Simulation summary

| Compound | Space group | Functional | Remark | Enthalpy of mixing ΔH_mix from the Cm end members GaAl3B2P6 and GaAl3B2As6 [meV per atom] |
|---|---|---|---|---|
| GaAl3B2As4P2 | Cm, monoclinic | WC | doubtful: it includes the strain energy of another functional's geometry | 2.767 |
| GaAl3B2As5P | Cm, monoclinic | PBE+D3(BJ)+SOC | doubtful: it includes the strain energy of another functional's geometry | 18.92 |